Simulation summary

| compound | symmetry | case | theory | remark | work function Φ [eV] |
|---|---|---|---|---|---|
| PdCuZnAl(110) surface | P4mm | 10.7 Å thick film | DFT-r2SCAN | - | 4.73 |
| Sc2NS | P63/mmc | (11-20) surface, 6.6 Å film | r2SCAN+D3(BJ) | - | 2.84 |
| TaPt2 | Pnma | (001) surface, 8.5 Å film | DFT-r2SCAN | - | 4.18 |
| MgGa(11-20) surface | P-6m2 | 9.5 Å thick film | DFT-r2SCAN | - | 3.34 |
| NpRu2Si2(100) surface | I4/mmm | 6.2 Å thick film | DFT-PBEsol | - | 4.33 |
| PdNiP | - | (100) film, about 14 Å thick (on the ordered crystal's own axes), with Pt for the outermost Ni | DFT-HSE06 | - | 5.34 |
| TaNb2Si2(100) surface | P4/mbm | 13.4 Å thick film | HSE12 | - | 4.30 |
| Mn8N | - | (111) film, about 8 Å thick, with Fe for the outermost Mn | DFT-PBEsol | doubtful | 5.25 |
| WRh2Cu | I4/mmm | (100) surface, 9.6 Å film | DFT-HSE06 | - | 4.79 |
| Yb3Co(100) surface | Pnma | 3.6 Å thick film | r2SCAN+rVV10 | - | 2.65 |
| LaZnSi(11-20) surface | P-6m2 | 23.0 Å thick film | rev-vdW-DF2 | - | 3.63 |
| Ir5Rh4 | Immm | (010) surface, 8.1 Å film | N12 | - | 4.48 |